Simulation summary

formula; space group; case; method; ΔE_ads of undissociated H2O at the r²SCAN level [eV]
AuCu3-type Sn3U (111); -; -; r²SCAN; -0.79
TlTi3N2; P63/mmc; (0001) surface; r²SCAN; -0.62
AgMgSb (100); #216; -; r²SCAN; -0.81
In4NiNd (010); #63; -; r²SCAN; -0.89
Pd4S; P-421c; (112) surface; r²SCAN; -0.50
VW2B4; Immm; (112) surface; r²SCAN; -0.85
BiPtSb (100); #198; -; r²SCAN; -0.22
TiNi2Si (0001); #194; -; r²SCAN; -1.02
RuNbB3 (010); #63; -; r²SCAN; -0.54
Al2GaAg8 (51-1); #12; -; r²SCAN; -0.45
antiperovskite InSc3N (100); -; -; r²SCAN; -0.80
RhZrGe (210); #62; -; r²SCAN; -0.96
CoBaSi2 (001); #59; -; r²SCAN; -0.88
ScTaN2; P63/mmc; (10-10) surface; r²SCAN; -0.75
Zr4BN2 (001); #12; -; r²SCAN; -1.01
HfZr4N; C2/c; (100) surface; r²SCAN; -1.24
W3B2 (201); #127; -; r²SCAN; -0.84
PdSe (210); #84; -; r²SCAN; -0.70
GaNi5Fe2 (112); #123; -; r²SCAN; -0.57
Ta3Zn3C; Fd-3m; (111) surface; r²SCAN; -0.99
Sn4Na3S8 (001); #12; -; r²SCAN; -0.55
Au3AcSi (112); #107; -; r²SCAN; -0.93
α-Ta2C; P-3m1; (01-11) surface; r²SCAN; -0.85
ZnAuCe (210); #62; -; r²SCAN; -0.83